Calculated properties

r2SCAN meta-GGA predicts that GeSi3O8 (C2/m) has a Ge-site bond length averaged over the 6 nearest neighbours of 1.868 Å. GGA-PBEsol predicts that In2GeI4 (C2/m) has a Ge-site bond length averaged over the 6 nearest neighbours of 2.980 Å. r2SCAN meta-GGA gives MgGeP2O8 (C2/m) a Ge-site bond length averaged over the 6 nearest neighbours of 1.890 Å. r2SCAN+rVV10 predicts that GeSSe (P21/m) has a Ge-site bond length averaged over the 6 nearest neighbours of 2.481 Å.